First-principles data

Calculations on hcp yttrium (P6<sub>3</sub>/mmc) with PBEsol (remark: doubtful) yield a lattice parameter c of 5.592 Å. Measurements on it find a = 3.65, c = 5.741 Å (hcp, 298 K).